Simulation summary

polar orthorhombic HfO2 doped with 6.25% Ce (cation-site basis), dopant-ordered by filling adjacent cation planes perpendicular to the Pca2_1 c axis in turn (mechanically free, Hf30Ce2O64 cell, homogeneous polarization reversal along the pathway through the tetragonal polymorph) was studied in r2SCAN+rVV10, where its mean anion displacement relative to the cations equals 0.559 Å and its effective anion charge averaged over the switching path equals -1.94 e.

Within r2SCAN+rVV10, Zr-doped Pca21 HfO2, 25% of cation sites, with (100)-layered dopants occupying adjacent cation planes in sequence (mechanically free, Hf24Zr8O64 cell, homogeneous polarization reversal along the pathway through the tetragonal polymorph) is found to have a mean anion displacement relative to the cations of 0.574 Å and an effective anion charge averaged over the switching path of -1.95 e.

Within r2SCAN+rVV10, Pca21-phase ZrO2 doped with 3.12% Y and 3.12% Ga (cation-site basis) and containing 1.56% compensating O vacancies (O-site basis) (σ = 0, Zr30YGaO63 SQS (one configuration), homogeneous P reversal through Pbcm, O anions traversing the metal planes) is found to have a mean anion displacement relative to the cations of 0.730 Å and an effective anion charge averaged over the switching path of -2.01 e.

Within r2SCAN+rVV10, Nb,N-codoped polar orthorhombic HfO2 (Pca2₁) with Nb on 6.25% of cation sites and N on 3.12% of anion sites (zero stress, single Hf30Nb2O62N2 SQS, homogeneous polarization switching via the tetragonal phase) (remark: the tetragonal structure is distorted) is found to have a mean anion displacement relative to the cations of 0.566 Å and an effective anion charge averaged over the switching path of -1.95 e.

polar Pca2₁ ZrO2 with cation-site fractions of 6.25% Lu and 6.25% Ta (σ = 0, Zr28Lu2Ta2O64 SQS (one configuration), homogeneous P reversal through Pbcm, O anions traversing the metal planes) was studied in r2SCAN+rVV10, where its mean anion displacement relative to the cations equals 0.697 Å and its effective anion charge averaged over the switching path equals -2.02 e.

Pca21-phase Hf0.5Zr0.5O2 doped with 12.5% Y and 6.25% Ce (cation-site basis) and containing 3.12% compensating O vacancies (O-site basis) (σ = 0, Hf13Zr13Y4Ce2O62 SQS (one configuration), homogeneous P reversal through Pbcm, O anions traversing the metal planes) was studied in r2SCAN+rVV10 (remark: the polar phase is strongly distorted; a more distorted form of the stress-free polar phase is lower), where its mean anion displacement relative to the cations equals 0.844 Å and its effective anion charge averaged over the switching path equals -1.98 e.

Within r2SCAN+rVV10, polar orthorhombic (Pca21) ZrO2 with Ca on 3.12% of the cation sites and compensating vacancies on 1.56% of the O sites ((001) film at +1% biaxial strain, one quasi-random Zr31CaO63 cell, uniform polarization reversal through the tetragonal structure) is found to have a mean anion displacement relative to the cations of 0.513 Å and an effective anion charge averaged over the switching path of -1.93 e.

aluminum-doped ZrO2 in the polar Pca2_1 phase, Al on 6.25% of cation sites with compensating V_O on 1.56% of O sites (σ = 0, Zr30Al2O63 SQS (one configuration), homogeneous P reversal through Pbcm, O anions traversing the metal planes) was studied in r2SCAN+rVV10, where its mean anion displacement relative to the cations equals 0.782 Å and its effective anion charge averaged over the switching path equals -2.01 e.